Computed values

Formula, System, Theory, Remark, Result
amorphous hydrogenated silicon-rich nitride (SiN:H) with 13 atomic percent hydrogen (simulation cell Si52N56H16), "reaction Si-H + H2 → Si-H + H2 of one molecule with one Si-H bond, at one 1.48 Å bond picked for a low product, with the attacked Si bonded to 2 H and 2 N, and the leaving H to 1 Si", rev-vdW-DF2 on r²SCAN+rVV10 geometries, "barely checked against measurements; the glass is a bond-switching model; other bonds change too; probably about 0.2 eV too low, to judge by coupled cluster on molecules", transition-state energy (relative to the free gas and the empty glass) 2.51 eV; activation barrier (from the molecule's lowest state beside the bond) 2.52 eV
Si(111) terminated with one H per outermost Si atom, "etch step (*Si)GeBr3 + Br(g) → *Si• + GeBr4(g) (Br• breaking the last Ge-Si back bond, from the Ge side), 1.15 nm² cell", r²SCAN+rVV10, this method missed its lab check on barriers; a barrierless path may exist; semilocal DFT tends to lower or remove radicals' barriers; without the halogen atom's spin-orbit coupling, transition-state energy (relative to the separated reactants) 0.11 eV
"SiOₓ (amorphous, x = 1.75, cell formula Si40O70)", "reaction Si-O + H2 → Si-H + H-O of one molecule with one Si-O bond, lowest found in a search over such bonds", PBE0-D3(BJ) on r²SCAN+rVV10 geometries, "barely checked against measurements; the glass is a bond-switching model; probably about 0.2 eV too low, to judge by coupled cluster on molecules", transition-state energy (relative to the free gas and the empty glass) 1.75 eV
a-Hf2Si2O5N2, "reaction Si-O + HBr → Si-Br + H-O of one molecule with one Si-O bond, at one 1.67 Å bond picked as typical, with the attacked Si bonded to 2 O and 2 N, and the leaving O to 2 Si at an angle of 129° to the bond", PBE0-D3(BJ) on r²SCAN+rVV10 geometries, "barely checked against measurements; a learned potential made the glass; other bonds change too; probably about 0.2 eV too low, to judge by coupled cluster on molecules; the search is unsure in glasses with a metal; the highest of 2 saddles", transition-state energy (relative to the free gas and the empty glass) 1.90 eV